DFT results

When Al-site P in sapphire (Al₂O₃) (charge -4, C1 symmetry) is calculated with HSE06 at r2SCAN's lattice, the minimum P-O bond distance at the defect site is 1.795 Å. When P on Ge's site next to a vacancy of O in α-quartz GeO2 (space group P3121) (charge -1, C1 symmetry) is calculated with HSE06 at r2SCAN's lattice, the minimum P-O bond distance at the defect site is 1.474 Å. When Si-site P neighboring a vacant O site in zircon-type HfSiO₄ (charge -3, C1 symmetry) is calculated with DFT-r2SCAN, the length of the defect's P-O bond is 1.707 Å and the total magnetic moment (spin contribution) is 0 μB.